First-principles data

r²SCAN gives manganese disilicide (MnSi2) (I4/mmm) a net spin moment of 0.32 μB per atom.
PBE+U gives Na4CrFe3O8 (P-1) a net spin moment of 0.12 μB per atom.
GGA-PBEsol predicts that HfZr2CrF12 (R-3m) has a net spin moment of 0.19 μB per atom.
RPBE predicts that cubic elpasolite VKRb2F6 has a net spin moment of 0.20 μB per atom.
GGA-PBEsol gives calcite-type manganese carbonate (-1% uniaxial strain along [11-20]) a net spin moment of 0.00 μB per atom.
r²SCAN+rVV10 gives Mn4ZrHf (P63mc) (spins ferromagnetic) (remark: doubtful) a net spin moment of 0.65 μB per atom.
revPBE predicts that Sb2MnFeO6 (R3) has a net spin moment of 0.10 μB per atom.
DFT-LDA gives vanadium pentasulfide (V2S5) (Cmmm) (at 1.5 GPa) a net spin moment of 0.00 μB per atom.
rVV10 gives MnMoO4 (Cmmm) a net spin moment of 0.65 μB per atom.
GGA-PBEsol predicts that TiOHCl (Pmm2) has a net spin moment of 0.26 μB per atom.
WC gives Ru3Co (Pmm2) a net spin moment of 0.10 μB per atom.
AM05 predicts that Mn4S2TeSe (P-6m2) (remark: not the ground state) has a net spin moment of 1.91 μB per atom.
GGA-PBE gives Ni3Co2Fe5 (P2/m) a net spin moment of 1.74 μB per atom.
r²SCAN predicts that NaLa4FeO8 (Cmmm) has a net spin moment of 0.00 μB per atom.
DFT-LDA gives Mo2CoAl (F-43m) (on the lattice of Cr2CoAl) a net spin moment of 0.00 μB per atom.
r²SCAN gives TiRuO4 (Cmmm) a net spin moment of 0.33 μB per atom.
B3LYP gives gaspéite (nickel carbonate) a net spin moment of 0.00 μB per atom.
GGA-PBE gives Ni6Nb6C (Fd-3m) a net spin moment of 0.00 μB per atom.
vdW-DF-C09 predicts that NiP2GeSe6 (C2) has a net spin moment of 0.19 μB per atom.
PBE+D3(BJ) gives VSnS4 (C2/m) a net spin moment of 0.12 μB per atom.
GGA-PBE predicts that NiCo4Hf5 (P4/mmm) has a net spin moment of 0.26 μB per atom.
GGA-PBE gives NiPtFe2 (P2/m) (+1.5% biaxial strain in the (001) plane, other dimensions held) a net spin moment of 1.63 μB per atom.
GGA-PBE gives MnSrSbF (P4/nmm) (-0.75% biaxial strain in the (001) plane) a net spin moment of 0.00 μB per atom.
GGA-PBE gives CoNiB (Fmmm) a net spin moment of 0.20 μB per atom.